Simulation summary

Formula	Symmetry	System	Method	Remark	κL reduction at 300 K [%]	1/κ_defective − 1/κ_pristine at 300 K [m K/kW]
diamond cubic Si	Fd-3m, no. 227	substitutional tin impurity (SnSi), neutral charge state, defect density 1×10²⁰ cm⁻³	PBEsol (partly with r2SCAN force constants) + T-matrix and Boltzmann transport	the same calculation in r2SCAN missed its lab check	51	8.0
cubic BAs	F-43m	Ge on As's site, charge -1, no free-carrier scattering, 1e20 defects/cm³	r2SCAN + T-matrix and Boltzmann transport	this method missed its lab check on dopants that give free carriers; the change in the bonds probably reaches beyond the atoms calculated	38	0.43
rock salt MgO	-	tin-for-magnesium substitution (SnMg), neutral charge state, defect density 1×10²⁰ cm⁻³	r2SCAN + T-matrix and Boltzmann transport	this method missed its lab check	33	9.2
c-BP	-	antimony-for-boron substitution (SbB), neutral charge state, defect density 1×10²⁰ cm⁻³	r2SCAN + T-matrix and Boltzmann transport	this method missed its lab check; rough, as its electronic state depends on the k-points	74	5.9
rhombohedral ZnInGaO₄	R3m, no. 160	scandium-for-gallium substitution (ScGa), ordered supercell, charge state 0, 1E+20 defects/cc, isotropic average	r2SCAN + T-matrix and Boltzmann transport	this method missed its lab check; the real, disordered material conducts heat much less well; probably a little high, from the phonon mesh	2.3	0.94
4H-SiC	P63mc	Te on C's site, 4H polytype, quasi-cubic (k) C site, neutral, 1e20 defects/cm³, averaged over directions	HSE06 (partly with r2SCAN force constants) + T-matrix and Boltzmann transport	the same calculation in r2SCAN missed its lab check; from a small supercell, whose images affect the defect strongly	70	5.0
GaSb-I	-	fluorine-for-antimony substitution (FSb), charge state 0, off-center F resembling a vacancy-interstitial pair, defect density 1e20 cm⁻³	PBEsol (partly with r2SCAN force constants) + T-matrix and Boltzmann transport	the same calculation in r2SCAN missed its lab check; from a small supercell, whose images affect the defect strongly; the host's gap nearly or wholly closes in this functional; sensitive to a small gap between the defect's levels	66	65
wurtzite AlN	P6₃mc, no. 186	oxygen interstitial defect (Oᵢ), q = +1, S = 1/2, no electron-phonon scattering, defect density 1e20 cm⁻³, orientational average	PBEsol (partly with r2SCAN force constants) + T-matrix and Boltzmann transport	the same calculation in r2SCAN missed its lab check on dopants that give free carriers; the defect's scattering is probably a little low; leaves out scattering by the defect's spin or reorientation	50	3.2